At the r²SCAN level, NaHoS2 (R-3m) (300 K) shows a median speed (heat carriers along the best direction) of 1.6 km/s and a median lifetime (heat carriers along the best direction) of 8.6 ps. At the r2SCAN + SOC level, ScInSe3 (Cmc21) (remark: The undoped crystal's own electrons and holes change the coefficient by 10 μV/K or more up to 10¹⁹ per cm³ at 900 K, and the second set's often at heavier doping and lower temperature too. Those values hang on the gap, and on giving electrons and holes the same relaxation time. r2SCAN usually makes a gap too narrow. HSE06 gives these bands a gap of 1.29 eV) shows a undoped conductivity over relaxation time (600 K) of 0.0021 ×10¹⁸ per Ω m s and a undoped conductivity over relaxation time (900 K) of 0.056 ×10¹⁸ per Ω m s. At the HSE06 + SOC level, electrons in AgTaF6 (R-3) (remark: The electrons are so heavy that they may hop rather than move in bands, which the calculation assumes) shows a Seebeck coefficient at 300 K (doping 1e+18 per cm³) of -758 μV/K, a Seebeck coefficient at 300 K (doping 1e+19 per cm³) of -560 μV/K, a Seebeck coefficient at 300 K (doping 1e+20 per cm³) of -362 μV/K and a Seebeck coefficient at 300 K (doping 1e+21 per cm³) of -172 μV/K. At the r2SCAN + SOC level, conduction electrons in scheelite-type zirconium(IV) silicate (remark: The electrons are so heavy that they may hop rather than move in bands, which the calculation assumes) shows a Seebeck coefficient at 600 K (doping 1e+18 per cm³) of -857 μV/K, a Seebeck coefficient at 600 K (doping 1e+19 per cm³) of -658 μV/K, a Seebeck coefficient at 600 K (doping 1e+20 per cm³) of -460 μV/K and a Seebeck coefficient at 600 K (doping 1e+21 per cm³) of -262 μV/K. At the r2SCAN+rVV10 level, KCd4As3 (R-3m) (remark: without LO-TO splitting) shows a highest zone-center phonon frequency of 195 cm-1. According to r2SCAN+rVV10, AgScP2S6 (P-31c) has a mean phonon frequency (Ag) of 41 cm-1, a mean phonon frequency (Sc) of 211 cm-1, a mean phonon frequency (P) of 410 cm-1 and a mean phonon frequency (S) of 248 cm-1. At the r²SCAN level, MnGa (R-3m) (300 K) shows a median free path (heat carriers) of 22 nm, a median speed (heat carriers) of 2.5 km/s and a median lifetime (heat carriers) of 6.7 ps. At the r2SCAN+rVV10 level, BaGaAlS4 (P4/nbm) (300 K) shows a frequency below which heat is carried (50%) of 54 cm-1 and a frequency below which heat is carried (90%) of 200 cm-1. At the r²SCAN level, Ga4SnO8 (C2/m) shows a vibrational free energy (50 K) of 72 meV/atom, a vibrational free energy (100 K) of 71 meV/atom, a vibrational free energy (200 K) of 64 meV/atom, a vibrational free energy (298 K) of 49 meV/atom, a vibrational free energy (600 K) of -30 meV/atom and a vibrational free energy (1000 K) of -189 meV/atom. According to r2SCAN+U, Sr2FeRuO6 (C2/m) has a mean phonon frequency (Sr) of 128 cm-1, a mean phonon frequency (Fe) of 243 cm-1, a mean phonon frequency (Ru) of 269 cm-1 and a mean phonon frequency (O) of 390 cm-1. At the r2SCAN+rVV10 and r2SCAN level, In5As3S3 (Pmm2) shows a strongest infrared line of 247 cm-1, a strongest infrared line's intensity of 503 km/mol, a total infrared intensity of 3205 km/mol and a highest polar longitudinal frequency of 378 cm-1. At the r2SCAN+rVV10 and r2SCAN level, HgAsP (R3m) shows a largest longitudinal e of 0.10 C/m², a largest longitudinal d of 2.9 pC/N, a largest shear d of 3.7 pC/N, a size of hydrostatic d of 2.0 pC/N, a largest longitudinal g of 30.5 mV m/N and a largest thickness coupling k2 of 0.2 %.